First-principles data

Formula & Space group & System & Theory & Remark & Result \\
\hline
monoclinic Au$_{3}$Ag$_{2}$In$_{2}$ & C2/m & - & SOGGA & - & DOS within ~0.2 eV of E$_{F}$ 0.314 states/eV per atom \\
orthorhombic VRh$_{5}$(010) slab & Cmmm & 22.5 Å film & DFT (PBEsol) & - & DOS within ~0.2 eV of E$_{F}$ 0.904 states/eV per atom \\
tetragonal Ti$_{2}$Ni$_{2}$Al(100) slab & P4/mbm & 13.4 Å film & hybrid DFT (HSE06) & - & DOS within ~0.2 eV of E$_{F}$ 0.572 states/eV per atom \\
tetragonal TaCu$_{2}$Al(110) slab & P4/mmm & 4.0 Å film & DFT (PBEsol) & doubtful & DOS within ~0.2 eV of E$_{F}$ 0.734 states/eV per atom \\
Sc6Sn2O & Fm-3m & - & DFT (r2SCAN) & - & DOS within ~0.2 eV of E$_{F}$ 1.230 states/eV per atom \\
orthorhombic Hf$_{3}$Rh$_{2}$PdGaAl$_{2}$(010) slab & Amm2 & 6.2 Å film & r2SCAN+D3(BJ)-ATM+SOC & - & DOS within ~0.2 eV of E$_{F}$ 0.983 states/eV per atom \\
FeNi5 & Cmmm & (010) surface, 20.8 Å film & HSEsol & - & DOS within ~0.2 eV of E$_{F}$ 0.284 states/eV per atom; near-E$_{F}$ spin polarization -15.78 %; largest on-site spin moment 3.453 Bohr magnetons \\
tetragonal ScAuAg(110) slab & I4mm & 5.0 Å film & r2SCAN+SOC & - & DOS within ~0.2 eV of E$_{F}$ 0.789 states/eV per atom \\
hexagonal Sc$_{4}$GaC$_{2}$Sb(11$\bar{2}$0) slab & P$\bar{6}$m2 & 8.3 Å film & vdW-DF3-opt2 & - & DOS within ~0.2 eV of E$_{F}$ 0.415 states/eV per atom \\
tetragonal Mg$_{2}$ScCu(100) slab & I4/mmm & 11.1 Å film & WC & doubtful & DOS within ~0.2 eV of E$_{F}$ 0.698 states/eV per atom \\
MnP-type palladium monogermanide & - & - & r2SCAN+SOC & - & DOS within ~0.2 eV of E$_{F}$ 0.251 states/eV per atom \\
Zr5NiZn4 & P4/mmm & - & DFT (LDA) & - & DOS within ~0.2 eV of E$_{F}$ 0.790 states/eV per atom \\
BaScSi & P4/nmm & - & MGGAC & - & DOS within ~0.2 eV of E$_{F}$ 0.975 states/eV per atom \\
tetragonal Sc$_{2}$RhPd & P4/mmm & - & vdW-DF-cx & - & DOS within ~0.2 eV of E$_{F}$ 0.578 states/eV per atom; mean Fermi velocity ⟨v$_{F}$⟩ 5.175 10⁵ m/s \\
tetragonal TaRuCo$_{2}$(100) slab & I4/mmm & 9.2 Å film & hybrid DFT (HSE06) & - & DOS within ~0.2 eV of E$_{F}$ 0.633 states/eV per atom \\
Hf$_{2}$Ni$_{2}$Ga & - & (101)-oriented film, about 12 Å thick (on the ordered crystal's own axes), with Co for the outermost Ni & HSEsol & - & DOS within ~0.2 eV of E$_{F}$ 0.470 states/eV per atom \\